Computed values

Compound & Space group & Case & Functional & Remark & Result \\
\hline
a-Ga-Zn-O (cation ratio Ga:Zn = 1:1) & - & Ga atom (bonded to 4 O; 3.66 Å from the defect) at interstitial H (charge -1; as H on metal; nearest metals Zn at 1.6 Å, Ga at 2.2 Å, Ga at 2.4 Å, Ga at 2.9 Å and Ga at 3.0 Å) & HSE06 on r2SCAN geometries & such values missed their lab check; a learned potential made the glass; usually not the lowest form at this charge & quadrupole coupling C_Q of ⁷¹Ga -21.6 MHz \\
oxidation of the Si-Si bond in the silicon cluster model SiH(OH)$_{2}$-SiH$_{3}$ by H$_{2}$O$_{2}$ in aqueous solution & - & extra explicit H2O: 3, etchant: 1 mol/L, reaction type: multistep oxidation & r2SCAN-D4/SMD//B3LYP-D4 & this method missed its lab check & Gibbs energy barrier at 25 °C (largest rise from the reactants or any minimum reached first) 53.8 kJ/mol; log10 of the Eyring rate per bond in s⁻¹ (25 °C, 1 mol/L of etchant) 3.4 \\
iridium & Fm$\bar{3}$m & freestanding 0.67-nm-thick (111)-oriented thin film, slab of 3 atomic layers, ordered Cl adlayer (7.8 atoms/nm²) on the top surface & r2SCAN & - & relaxed interlayer spacing (layers 1 and 2 from the top) 2.169 Å; relaxed interlayer spacing (layers 2 and 3 from the top) 2.169 Å \\
halite-type Al$_{0.83}$Sc$_{0.17}$N with lutetium replacing 4.17% of the host cations & - & fully relaxed Al$_{38}$Sc$_{8}$Lu$_{2}$N$_{48}$ supercell, one special quasi-random structure & HSE06 on r2SCAN+rVV10 geometries & the same calculation in r2SCAN+rVV10 missed its lab check & energy relative to the wurtzite phase 226.7 meV per formula unit \\